## W (110), bare, bis(cyclopentadienyl)dihydridomolybdenum adsorbed on a full inhibitor layer of butanethiol (bound by BuSH → C4H9* + S* + ½ H2; 2.7 per nm²), less one molecule per cell,, slab cell with a surface area of 1.48 nm²
rev-vdW-DF2//r2SCAN+rVV10 results
remark: not checked against measurements
molecular adsorption energy (negative if bound): -2.49 eV

## reaction Ta((CH3)3CNH)(NH2)* → Ta((CH3)3CN)(NH2)* + H* on N-terminated ε-TaN(10-11)
harmonic transition-state theory on optB88-vdW//rev-vdW-DF2 results
remark: the same calculation in rev-vdW-DF2 missed its lab check on barriers; the barrier may be too low, as DFT didn't follow the whole path
log10 of the forward rate constant in s⁻¹ at 200 °C: 8.4
log10 of the forward rate constant in s⁻¹ at 300 °C: 9.4
log10 of the forward rate constant in s⁻¹ at 400 °C: 10.1
log10(k_rev/s⁻¹) at 300 °C, per site at unit coverages: -2.1

## Na–Rb pair (neutral atoms, isolated), lowest electronic state found, relative to the separated-atom limit
scalar-relativistic Hartree-Fock results
remark: not checked against measurements
pair potential V(r) at r = 0.2 Å: 7821.0 eV
pair potential V(r) at r = 0.25 Å: 4917.7 eV
pair potential V(r) at r = 0.3 Å: 3222.9 eV
pair potential V(r) at r = 0.35 Å: 2196.1 eV
pair potential V(r) at r = 0.4 Å: 1556.2 eV
pair potential V(r) at r = 0.45 Å: 1143.5 eV

## F-terminated Si(100)-(2×1) (one F per dimer atom), etch step (*Si)2SnF2 + HF(g) → (*Si)SnF3 + *SiH (HF breaking the Sn-Si back bond; once the site has reacted with 1 F2; Sn in place of the reacting Si atom), 1.18 nm² slab model
transition-state theory on RPBE//r2SCAN+rVV10 results
remark: r2SCAN+rVV10 missed its lab check on barriers
log10(r/s⁻¹) for barrier crossing per vacant site from the gas at 1 Torr and 25 °C: -20.9
log10(r/s⁻¹) for barrier crossing per vacant site from the gas at 1 Torr and 250 °C: -10.7
log10(r/s⁻¹) for barrier crossing per vacant site from the gas at 1 Torr and 600 °C: -5.1

## gas-phase reaction SiH3(nPr) → SiH3 + nPr
r2SCAN-D4//PBE0-D3(BJ) results
bond dissociation energy at 298 K (as an enthalpy): 323.0 kJ/mol

## the gas-phase addition WOCl4 + HCl → W(OH)Cl5
transition-state theory with Eckart tunneling on ωB97M-V//ωB97X-D3(BJ) results
remark: not checked against measurements; may be far slower at low pressure
log₁₀[k∞(100 °C)/(cm³ molec⁻¹ s⁻¹)]: -26.5
log₁₀[k∞(200 °C)/(cm³ molec⁻¹ s⁻¹)]: -23.8
log₁₀[k∞(300 °C)/(cm³ molec⁻¹ s⁻¹)]: -21.9
log₁₀[k∞(400 °C)/(cm³ molec⁻¹ s⁻¹)]: -20.6

## the aqueous cleavage of the In-O bond of [In(OH)3-OSi(OH)3]⁻ (a cluster model of a silicate of In) by HF with H3O⁺, 3 further explicit waters, etchant at 1 mol/L, its parts already together, a path on which the metal first binds the new group
r2SCAN-D4/SMD//B3LYP-D4 results
remark: this method missed its lab check; includes the metal's uptake of water; the metal may hold too few waters; forms with a further bridge, which can be much lower, were left out
Gibbs free energy of the product complex relative to the separated reactants at 25 °C: -87.3 kJ/mol

## non-crystalline HfO2 with 6.7 surface OH groups per square nanometer, reaction O-H* + Hf(NMe2)4 → O-Hf(NMe2)3* + HNMe2 (Hf(NMe2)4 = tetrakis(dimethylamido)hafnium) at a full inhibitor layer of methanesulfonic acid (bound by MeSO3H + OH* → CH3SO3* + H2O; 4.2 per nm²), slab cell with a surface area of 1.19 nm²
optB88-vdW//r2SCAN+rVV10 results
remark: not checked against measurements; a surface atom is drawn up, over an unknown barrier; one patch of a glass that a learned potential made; other bonds change too
ΔEr for forming the adsorbed products from the non-interacting reactants: -1.43 eV
reaction energy between isolated reactants and isolated products: -0.53 eV

## rearranged OH-bearing amorphous Al2O3 surface at an adsorbed HCl coverage of 1.8 nm⁻², A = 1.11 nm² per surface cell
HSE06//r2SCAN+rVV10 results
remark: a rebuilt layer, which a real surface needn't reach; one patch of a glass that a learned potential made
shift of the vacuum level from the unmodified surface, relative to the potential deep in the slab: 0.74 eV

## product complex for the gas-phase ligand-exchange reaction Nb(CH3)3Cl2 + AlH3 → NbH(CH3)3Cl + AlH2Cl, multiplicity: singlet
PW6B95-D3(BJ)//ωB97X-D3(BJ) results
remark: not checked against measurements
enthalpy change from the free reactants at 298 K: -124.2 kJ/mol

## alpha-quartz O2Si (space group P3221, #154), complex of a substitutional arsenic impurity at the silicon site and a substitutional nitrogen impurity at the oxygen site, charge +1, spin 1/2, about C1 symmetry, nucleus: O with 2 Si at 1.60 to 1.62 Å, 2.67 Å from the atom with the most spin
r2SCAN on HSE06 geometries results
¹⁷O NQCC: -4.99 MHz
∫(ρ↑ − ρ↓) dV over the atom's Voronoi cell: 0.051 electrons

## t-Hf0.5Zr0.5O2:Co (P42/nmc) with 3.12% Co on the cation sublattice and 1.56% charge-compensating V_O on the O sublattice, unstressed, disorder represented by a single Zr16Hf15CoO63 quasirandom cell
PBEsol results
remark: the same calculation in r2SCAN+rVV10 missed its lab check
relative energy with respect to the ferroelectric Pca2_1 phase: 35.5 meV per formula unit

## a-In-Zn-O (cation ratio In:Zn = 2:1), O vacancy (charge +1; the missing O was bonded to 4 In; nearest metals In at 1.7 Å, In at 2.4 Å, In at 2.5 Å, In at 2.8 Å and Zn at 3.6 Å)
HSE06 results
remark: not checked against measurements; a learned potential made the glass; it may ionize in a larger cell
relative energy referenced to the average of the two adjacent charge states (if positive, not stable at any Fermi level): 1.33 eV

## elementary step cyclo[C(CH2CH3)(SiH2)CHCHCHCH]* → cyclo[C(CH2CH3)(SiH)CHCHCHCH]* + H* on the Ni/Si-terminated NiSi(111) surface
harmonic transition-state theory on r2SCAN+rVV10//rev-vdW-DF2 results
remark: the same calculation in rev-vdW-DF2 missed its lab check on barriers; the surface itself rearranges; a lower path, on which other bonds change too, may exist; the barrier may be too low, as DFT didn't follow the whole path
log10 of the forward rate constant in s⁻¹ at 200 °C: 12.9
log10 of the forward rate constant in s⁻¹ at 300 °C: 12.9
log10 of the forward rate constant in s⁻¹ at 400 °C: 12.9
log10(k_rev/s⁻¹) at 300 °C, per site at unit coverages: 5.3

## wurtzite-type AlN with lanthanum substituted on 8.33% of the cation sites, (0001) film, biaxial strain ε = -1%, one Al44La4N48 quasirandom cell, no domain walls
r2SCAN results
remark: the same calculation in r2SCAN+rVV10 missed its lab check
d33,f along the film normal: 3.58 pm/V

## the gas-phase reaction Hf(N(CH3)2)3Cp + cyclo[OSiH2OSiH2] → Hf(OSiH2OSiH2N(CH3)2)(N(CH3)2)2Cp, second reactant: a molecular model of a siloxane ring of two Si; surface modeled: silica
ωB97X-D3(BJ) results
ΔrS(298 K, 1 bar): -166.2 J/(mol K)
reaction zero-point energy change ΔE_ZPE: 7.2 kJ/mol